Computed values

At the PBEsol on HSE06 geometries level, Ta_Zr in baddeleyite (ZrO2) (charge 0, spin 1/2, about C1 symmetry, nucleus: Ta with 7 O at 2.01 to 2.23 Å, part of the defect and with the most spin) (remark: transition-metal guests' couplings missed their lab check; the orbital term is left out, and may be large; the isotropic part lacks core polarization) shows a dipolar hyperfine coupling constant of ¹⁸¹Ta (T in A∥ = a_iso + 2T) of 56.3 MHz.
At the DD-PBE0 on HSE06 geometries level, P_Ga in zinc blende GaP (No. 216) (charge -1, spin 1/2, about C3v symmetry, nucleus: Ga with 4 P at 2.35 to 2.37 Å, 3.11 Å from the atom with the most spin, mean of 3 alike) (remark: the isotropic part lacks core polarization) shows a Fermi contact term for ⁶⁹Ga of -16.8 MHz and a Ga-69 dipolar hyperfine constant A_dip (A∥ = A_iso + 2A_dip) of -1.36 MHz.
According to HSE, Ca_Sb in antimonselite (Sb2Se3) (Wyckoff 4c, CN = 6 (Se), d_avg = 2.95 Å) (remark: not checked against measurements) has an upper limit of the stable charge-state range of 1 e and a lower limit of the stable charge states of -1 e.
At the r²SCAN level, a silicon dangling bond back-bonded to three silicon atoms near the interface of HfO2 with Si(001) (0.7 Å into the Si from interface 2, the lower (001) face of Si against HfO2, total charge 0, reaction: Si• + H2 → Si-H + H) (remark: one path at one site in one model; the same calculation in HSE06 missed its lab check) shows an asymptotic reaction energy (separated reactants to separated products) of 1.23 eV.
According to DD-PBE0 on HSE06 geometries, the In_Ga-Fe_Ga associate in α-GaN (charge 0, spin 5/2, about Cs symmetry, nucleus: Ga with 4 N at 1.94 to 1.96 Å, 3.19 Å from the atom with the most spin, mean of 2 alike) has a net spin within the atom's Voronoi cell of 0.010 electrons.
According to ωB97X-D3(BJ), the gas-phase reaction MoH2Cp2 + Si(NH2)4 → MoH2(NH2)Cp + Si(NH2)3(cyclo[CHCHCHCHCH]) (second reactant: a molecular model of an amino group; surface modeled: silicon nitride) has a length of the newly formed Si–C bond in the second product of 1.91 Å, a Mayer bond order of the second product's new silicon–carbon bond of 0.92 and a charge on the silicon centre in the second product by Hirshfeld partitioning of 0.45 e.
According to GGA-PBEsol, Ag adatom on monolayer MoS2, biaxial tensile strain ε = 3%, single-adatom limit (remark: the same calculation in r2SCAN+rVV10 missed its lab check on metal adatoms) has an adatom adsorption energy E_ads (gas-phase atom as zero, negative if bound) of -0.871 eV.
At the r²SCAN level, Sc diffusing by the vacancy mechanism in TaSi2 (No. 180) (substitutional on the Ta site, paired with V_Ta) shows a Bader charge of Sc in the lowest-energy configuration of 1.39 e, a Sc magnetic moment in the lowest-energy configuration of 0 Bohr magnetons, a relaxation volume Ω_rel of the lowest-energy state of -0.2 Å3, a minimum Sc-Si distance in the ground state of 2.62 Å and a minimum Sc-Ta distance in the ground state of 3.21 Å.